At the HSE06-D3(BJ)//r2SCAN+rVV10 level, H2O adsorbed on a full inhibitor layer of (dimethylamino)trimethylsilane (bound by SiMe3(NMe2) + H* → SiC3H9* + C2H7N; 2.8 per nm²) on amorphous SiO₂ film surface with an areal OH density of 4.1/nm² (A = 1.45 nm² per cell) (remark: r2SCAN+rVV10 missed its lab check on layers' densities and losses; one patch of a glass that a learned potential made; the slab has a lower form) shows a molecular E_ads, negative for exothermic adsorption of -0.50 eV.

At the r2SCAN+rVV10 level, MoCl5 adsorbed on a full inhibitor layer of aniline (bound by aniline → C6H6N* + ½ H2; 3.4 per nm²), less one molecule per cell, on bare WC(0001), ending in W (A = 0.88 nm² per cell) (remark: not checked against measurements) shows a molecular E_ads, negative for exothermic adsorption of -4.12 eV.

According to HSE06-D3(BJ)//r2SCAN+rVV10, PCl3 adsorbed on bare (100)-oriented Si surface reconstructed into a p(2×2) pattern of tilted dimers (A = 1.18 nm² per cell) (remark: not checked against measurements) has a molecular E_ads, negative for exothermic adsorption of -1.28 eV.

According to rev-vdW-DF2//r2SCAN+rVV10, trimethylaluminium adsorbed on amorphous HfO₂ film surface with an areal OH density of 6.7/nm² (A = 1.19 nm² per cell) (remark: not checked against measurements; one patch of a glass that a learned potential made) has a molecular E_ads, negative for exothermic adsorption of -1.37 eV.

According to optB88-vdW//r2SCAN+rVV10, tetrakis(dimethylamido)hafnium adsorbed on a full inhibitor layer of diethyl sulfide (bound by Et2S → C2H5S* + C2H5*; 2.5 per nm²), less one molecule per cell, on clean (0001) surface of ruthenium (A = 1.57 nm² per cell) (remark: not checked against measurements) has a molecular E_ads, negative for exothermic adsorption of -1.36 eV.

According to rev-vdW-DF2//r2SCAN+rVV10, MoCl5 adsorbed on a full inhibitor layer of acetic acid (bound by AcOH + OH* → C2H3O2* + H2O; 5.4 per nm²), less one molecule per cell, on amorphous Al₂O₃ film surface with an areal OH density of 7.2/nm² (A = 1.11 nm² per cell) (remark: not checked against measurements; includes a rearrangement of the surface; one patch of a glass that a learned potential made; the reference layer relaxed to a lower form; the slab has a lower form) has a molecular E_ads, negative for exothermic adsorption of -1.02 eV.

At the rev-vdW-DF2//r2SCAN+rVV10 level, tricarbonyl(2,3-dimethylbutadiene)ruthenium adsorbed on a full inhibitor layer of pyridine (bound by pyridine → C5H4N* + ½ H2; 4.7 per nm²), less one molecule per cell, on clean (111) surface of copper (A = 1.48 nm² per cell) (remark: not checked against measurements) shows a molecular E_ads, negative for exothermic adsorption of -0.77 eV.

According to rev-vdW-DF2//r2SCAN+rVV10, tetrakis(dimethylamido)hafnium adsorbed on a full inhibitor layer of acetylacetone (enol) (bound by Hacac + OH* → C5H7O2* + H2O; 2.0 per nm²), less one molecule per cell, on amorphous TiO₂ film surface with an areal OH density of 4.1/nm² (A = 1.46 nm² per cell) (remark: not checked against measurements; one patch of a glass that a learned potential made) has a molecular E_ads, negative for exothermic adsorption of -1.48 eV.

According to rev-vdW-DF2//r2SCAN+rVV10, bis(ethylcyclopentadienyl)ruthenium adsorbed on a full inhibitor layer of ethanol (bound by EtOH + OH* → C2H5O* + H2O; 4.7 per nm²) on amorphous Ta₂O₅ film surface with an areal OH density of 4.7/nm² (A = 1.27 nm² per cell) (remark: not checked against measurements; one patch of a glass that a learned potential made; the slab has a lower form) has a molecular E_ads, negative for exothermic adsorption of -0.56 eV.

At the r2SCAN+rVV10 level, pinacolborane adsorbed on amorphous Si3N4 with 4.3 NH2 and 4.3 NH per nm² (1.16 nm² cell) (remark: not checked against measurements; one patch of a glass that a learned potential made; the slab has a lower form) shows a molecular E_ads, negative for exothermic adsorption of -0.94 eV.

According to r2SCAN+rVV10, MoCl5 adsorbed on bare TiN(100) surface (A = 1.16 nm² per cell) (remark: not checked against measurements) has a molecular E_ads, negative for exothermic adsorption of -6.57 eV.

According to optB88-vdW//r2SCAN+rVV10, dicarbonyl(methylcyclopentadienyl)(nitrosyl)molybdenum adsorbed on a full inhibitor layer of (dimethylamino)trimethylsilane (bound by SiMe3(NMe2) → SiC5H14N* + ½ H2; 2.0 per nm²), less one molecule per cell, on clean (110) surface of molybdenum (A = 1.54 nm² per cell) (remark: not checked against measurements; the adsorbed molecule has taken so much charge that it has all but reacted) has a molecular E_ads, negative for exothermic adsorption of -6.19 eV.

According to optB88-vdW//r2SCAN+rVV10, tetrakis(dimethylamido)hafnium adsorbed on disordered RuO₂ layer on Ru(0001), with 3.8 OH per nm² (a model of ruthenium's native oxide) (A = 1.57 nm² per cell) (remark: not checked against measurements; a structure isn't fully relaxed; includes a change of the surface's moments; includes a rearrangement of the surface; its electronic state is in doubt; one patch of a glass that a learned potential made) has a molecular E_ads, negative for exothermic adsorption of -3.39 eV.

According to r2SCAN+rVV10, acetylacetone (enol) adsorbed on wurtzite-structure (B4) CoO(0001) with 5.7 bridging OH per nm², standing in for the native oxide of cobalt (A = 1.40 nm² per cell) (remark: not checked against measurements) has a molecular E_ads, negative for exothermic adsorption of -0.89 eV.

According to r2SCAN+rVV10, MoOCl4 adsorbed on a full inhibitor layer of pyridine (bound by pyridine → C5H4N* + ½ H2; 4.7 per nm²), less one molecule per cell, on clean (110) surface of tungsten (A = 1.48 nm² per cell) (remark: not checked against measurements; the inhibitors move aside, over an unknown barrier) has a molecular E_ads, negative for exothermic adsorption of -3.50 eV.

At the optB88-vdW//r2SCAN+rVV10 level, MoCl5 adsorbed on a full inhibitor layer of acetic acid (bound by AcOH → C2H3O2* + H*; 3.2 per nm²) on clean C54-TiSi₂(001) (A = 1.57 nm² per cell) (remark: not checked against measurements; includes a rearrangement of the surface; the slab has a lower form) shows a molecular E_ads, negative for exothermic adsorption of -1.67 eV.